[HSE06+D3] NbTeSeI2 (No. 12), ultrathin sheet, number of layers: 2: calculated electronic band gap = 1.66 eV
[LDA] InGa5AlSb7 (No. 8), neutral interstitial aluminum, 42 atoms per supercell, pure elements as reference (remark: doubtful: it includes the strain energy of another functional's geometry): formation enthalpy = 1.13 eV